Calculated properties

Q: What does HSE06 give for an N vacancy near the interface of Si$_{3}$N$_{4}$ on polar GaN surfaces (0.8 Å into the GaN from interface 2, the N face, (000-1), of GaN against Si3N4, at a site bonded to 3 Ga + 1 Si, Fermi level at the VBM of GaN, against N2 molecules) (remark: one site in one model; not converged with the cell's size; not checked against measurements)?
A: The ΔE$_{f}$, charge state -1 is 6.28 eV, the ΔE$_{f}$, charge state -2 is 9.43 eV and the ΔE$_{f}$, charge state -3 is 12.76 eV.

Task: estimate the RPBE//rev-vdW-DF2 result for NH2NH adsorbed on Rh(111) precovered with 1.3 (Cp) per nm² (1.57 nm² cell) (remark: the same calculation in rev-vdW-DF2 missed its lab check on clean surfaces).
Answer: formation energy (reference species: NH$_{3}$(g), H$_{2}$(g)) 1.77 eV

Q: What does r2SCAN+rVV10//rev-vdW-DF2 give for CH2CH2OH adsorbed on Ru(0001) precovered with 1.3 dmbd per nm² (1.59 nm² cell, dmbd: 2,3-dimethylbutadiene) (remark: the same calculation in rev-vdW-DF2 missed its lab check on clean surfaces)?
A: The formation energy relative to CH$_{4}$(g), H$_{2}$O(g) and H$_{2}$(g) is 1.45 eV.

Task: estimate the r2SCAN+rVV10//rev-vdW-DF2 result for adsorbed OH on the Ni-terminated δ-phase Ni$_{2}$Si(100) slab (lattice parameters b < a < c) with a preadsorbed Si coverage of 13.4 nm⁻² (surface cell area 1.05 nm²) (remark: the same calculation in rev-vdW-DF2 missed its lab check on clean surfaces; the surface itself rearranges).
Answer: formation energy (reference species: H$_{2}$O(g), H$_{2}$(g)) -1.82 eV and weakening of adsorption relative to the clean surface (positive if weaker) -1.03 eV

Q: What does r2SCAN give for interstitial hydrogen near the interfaces of SiO$_{2}$ with the two polar faces of 4H-SiC (model 3) (3.1 Å into the amorphous SiO2 from interface 1, the Si face, (0001), of 4H-SiC against SiO2, bonded to 1 O at charge +1, bonded to 1 Si at charge -1, Fermi level at the VBM of 4H-SiC, against H2 molecules) (remark: one site in one model; its depth differs with its charge; not checked against measurements)?
A: The ΔE$_{f}$, charge state +1 is -0.08 eV.

Q: What does HISS give for an O vacancy near the interface of ZrO2/SiO2 on Si(001) (1.7 Å into the amorphous SiO2 from interface 3, the second interface of SiO2 with ZrO2, at a site bonded to 2 Si, Fermi level at the VBM of Si, against O2 molecules) (remark: one site in one model; not checked against measurements)?
A: The ΔE$_{f}$, charge state +1 is 6.92 eV and the ΔE$_{f}$, charge state 0 is 6.23 eV.

Q: What does r2SCAN give for O interstitial (O_i) near the interface, m-HfO$_{2}$(001) on a-SiO$_{2}$ (6.3 Å into the monoclinic HfO2 from interface 1, bonded to 3 Hf + 1 O at charge +2, bonded to 3 Hf at charge -2, Fermi level at the VBM of monoclinic HfO2, against O2 molecules) (remark: one site in one model; the defect moves or rebonds away from this site; its depth differs with its charge; not checked against measurements)?
A: The ΔE$_{f}$, charge state -2 is 4.49 eV.

Task: estimate the optB88-vdW//rev-vdW-DF2 result for SiH3 adsorbed on Si-terminated tetragonal WSi2(112) precovered with 4.0 N(CH3)2 per nm² (1.24 nm² cell) (remark: the same calculation in rev-vdW-DF2 missed its lab check on clean surfaces).
Answer: formation energy (reference species: SiH$_{4}$(g), H$_{2}$(g)) -0.47 eV

Q: What does HISS give for a Ga vacancy near the interface of pseudomorphic Al0.5Ga0.5N on GaN(0001) (4.1 Å into the Al0.5Ga0.5N from interface 1, the Ga face, (0001), of GaN against Al0.5Ga0.5N, at a site bonded to 4 N, Fermi level at the VBM of GaN, against α-Ga) (remark: one site in one model; the defect moves or rebonds away from this site; not converged with the cell's size; a hybrid's energy for a metal is a doubtful reference; not checked against measurements)?
A: The ΔE$_{f}$, charge state +4 is 4.69 eV.

Task: estimate the r2SCAN result for a Ga vacancy near the interface of a SiO$_{2}$ layer on a GaN(1$\bar{1}$00) substrate (6.3 Å into the GaN from interface 1, at a site bonded to 4 N, Fermi level at the VBM of GaN, against α-Ga) (remark: one site in one model; not checked against measurements).
Answer: ΔE$_{f}$, charge state 0 7.38 eV, ΔE$_{f}$, charge state -1 8.37 eV, ΔE$_{f}$, charge state -2 9.76 eV and ΔE$_{f}$, charge state -3 11.62 eV

Q: What does HSE06 give for H interstitial in the interfacial region of HfO$_{2}$ on Ga-terminated (001) GaAs (5.4 Å into the GaAs from interface 2, the lower cation-terminated (001) face of GaAs against HfO2, bonded to 1 As + 1 Ga at charge +1, bonded to 1 Ga at charge -1, Fermi level at the VBM of GaAs, against H2 molecules) (remark: one site in one model; its depth differs with its charge; not checked against measurements)?
A: The ΔE$_{f}$, charge state -1 is 2.41 eV.

Q: What does optB88-vdW//rev-vdW-DF2 give for SiCl on Co/Si-terminated CoSi(100) with 13.7 preadsorbed Si atoms per nm² (surface cell area 1.17 nm²) (remark: the same calculation in rev-vdW-DF2 missed its lab check on clean surfaces; the surface itself rearranges)?
A: The formation energy relative to SiH$_{4}$(g), HCl(g) and H$_{2}$(g) is -1.28 eV and the weakening of adsorption relative to the clean surface (positive if weaker) is 0.12 eV.

Q: What does r2SCAN give for arsenic vacancy (V_As) in the vicinity of the Al$_{2}$O$_{3}$/In$_{0.5}$Ga$_{0.5}$As(110) interface (5.0 Å into the In0.5Ga0.5As from interface 1, the upper (110) face of In0.5Ga0.5As against Al2O3, at a site bonded to 2 Ga + 2 In, Fermi level at the VBM of In0.5Ga0.5As, against grey As) (remark: one site in one model; includes a wider rearrangement of the stack; not checked against measurements)?
A: The ΔE$_{f}$, charge state +1 is 2.44 eV and the ΔE$_{f}$, charge state -1 is 2.98 eV.

Q: What does r2SCAN give for interstitial Fe near the Si$_{4}$O$_{5}$N$_{2}$/Si(001) interface (0.2 Å into the Si from interface 2, bonded to 1 N + 4 Si at charge +2, bonded to 1 N + 5 Si at charge -1, Fermi level at the VBM of Si, against bcc Fe) (remark: one site in one model; not checked against measurements)?
A: The ΔE$_{f}$, charge state +1 is 1.95 eV and the ΔE$_{f}$, charge state 0 is 2.57 eV.

Task: estimate the r2SCAN+rVV10//rev-vdW-DF2 result for Hf(HN(CH3)2)(N(CH3)2)2Cp(NH) adsorbed on Hf/N-terminated HfN(100) (remark: the same calculation in rev-vdW-DF2 missed its lab check; some starts fell apart, so it may be short-lived).
Answer: formation energy relative to Hf(s), CH$_{4}$(g), NH$_{3}$(g) and H$_{2}$(g) 5.44 eV

Task: estimate the RPBE//rev-vdW-DF2 result for Ni(CH$_{2}$CHCH$_{2}$) adsorbed on Si-terminated NiSi$_{2}$(111) with 7.8 × 10¹⁴ atoms/cm² of predeposited Si (surface cell area 1.15 nm²) (remark: the same calculation in rev-vdW-DF2 missed its lab check on clean surfaces; the surface itself rearranges).
Answer: formation energy relative to Ni(s), CH$_{4}$(g) and H$_{2}$(g) 2.82 eV and weakening of adsorption relative to the clean surface (positive if weaker) 0.35 eV

Task: estimate the HISS result for interstitial In near the interface of amorphous HfO2 on amorphous InGaZn4O7 (2.7 Å into the amorphous HfO2 from interface 1, bonded to 5 O at charge +3, bonded to 2 Hf + 3 O at charge +1, Fermi level at the VBM of amorphous InGaZn4O7, against tetragonal In) (remark: one site in one model; not converged with the cell's size; a hybrid's energy for a metal is a doubtful reference; not checked against measurements).
Answer: ΔE$_{f}$, charge state +3 -10.45 eV and ΔE$_{f}$, charge state +2 -4.98 eV

Q: What does rev-vdW-DF2 give for cyclo-CCCH$_{2}$CH$_{2}$CH(O)CCHCH_ads at the Ir(100) surface (remark: this method missed its lab check)?
A: The formation energy relative to H$_{2}$O(g), CH$_{4}$(g) and H$_{2}$(g) is 6.96 eV.

Task: estimate the optB88-vdW//rev-vdW-DF2 result for NH$_{2}$NH on I/Mo(110) at an I precoverage of 6.2 atoms/nm² (surface cell area 1.12 nm²) (remark: the same calculation in rev-vdW-DF2 missed its lab check on clean surfaces).
Answer: formation energy (reference species: NH$_{3}$(g), H$_{2}$(g)) 0.34 eV and weakening of adsorption relative to the clean surface (positive if weaker) 0.74 eV

Task: estimate the HISS result for an H interstitial near the interface of pseudomorphic Al$_{0.25}$Ga$_{0.75}$N with GaN(0001) (5.3 Å into the GaN from interface 1, the Ga face, (0001), of GaN against Al0.25Ga0.75N, bonded to 1 N at charge +1, bonded to 3 Ga at charge -1, Fermi level at the VBM of GaN, against H2 molecules) (remark: one site in one model; its depth differs with its charge; not checked against measurements).
Answer: ΔE$_{f}$, charge state +1 -1.16 eV

Task: estimate the r2SCAN+rVV10//rev-vdW-DF2 result for SiH2Cl adsorbed on Si-terminated TaSi2(10-12) precovered with 11.8 Si per nm² (1.53 nm² cell) (remark: the same calculation in rev-vdW-DF2 missed its lab check on clean surfaces).
Answer: formation energy relative to SiH$_{4}$(g), HCl(g) and H$_{2}$(g) -1.85 eV and weakening of adsorption relative to the clean surface (positive if weaker) 0.02 eV

Task: estimate the r2SCAN result for interstitial O near the HfSiO$_{4}$/Si(001) interface (0.5 Å into the Si from interface 2, the lower (001) face of Si against HfSiO4, bonded to 3 Si at charge +2, bonded to 2 Si at charge -2, Fermi level at the VBM of Si, against O2 molecules) (remark: one site in one model; not checked against measurements).
Answer: ΔE$_{f}$, charge state 0 -4.00 eV

Task: estimate the HISS result for H interstitial near the amorphous HfO$_{2}$/amorphous In$_{2}$O$_{3}$ interface (z = 3.2 Å into a-In$_{2}$O$_{3}$ (z = 0 at interface 1), nearest bonded atoms 1 O at q = +1 and 1 In at q = -1, ε$_{F}$ = ε$_{VBM}$ of a-In$_{2}$O$_{3}$, μ set by molecular H$_{2}$) (remark: one site in one model; not converged with the cell's size; not checked against measurements).
Answer: ΔE$_{f}$, charge state -1 4.20 eV

Task: estimate the rev-vdW-DF2 result for AlH(acac) adsorbed on Al/Ru-terminated RuAl(110) (acac: acetylacetonate) (remark: this method missed its lab check).
Answer: formation energy relative to Al(s), CH$_{4}$(g), H$_{2}$O(g) and H$_{2}$(g) 1.21 eV